Calculated properties

According to r2SCAN+rVV10, the (001) face of Cd5P2I4 in Cm (remark: may be polar) has a surface energy σ of 0.39 J/m².
According to r2SCAN, the (010) face of Fr2GeO3 in C2/m has a surface energy σ of 0.21 J/m².
At the r2SCAN+rVV10 level, the (110) face of silver(II) chloride in I4_1/amd (remark: perhaps lowered by a distortion) shows a surface energy σ of 0.32 J/m².
According to r2SCAN, the (110) face of CdMg2As2 in I4_1/acd has a surface energy σ of 0.62 J/m².
According to r2SCAN+rVV10, the (20-21) surface of TiRuAs in P-62m has a surface energy σ of 1.75 J/m².
At the r2SCAN+rVV10 level, the (301) face of SnCd5Li6Sb4 in I-4 shows a surface energy σ of 0.57 J/m².
According to r2SCAN+rVV10, the (02-21) face of Cd3Hg3TlGeSb3Se12 in R3 has a surface energy σ of 0.45 J/m².
According to r2SCAN+rVV10, the (121) face of Sr8As5Br in I-4 (remark: may be polar) has a surface energy σ of 0.79 J/m².